We ran PBEsol at r²SCAN's lattice on N on As's site next to a vacancy of Ga in zinc-blende GaAs [F-43m] (charge -1, C3v symmetry) (remark: the ground state's spin is unsure; the cell may be too small) and found that its average N–Ga bond length (3 bonds of the defect N, 64-site supercell, single k-point) is 1.924 Å.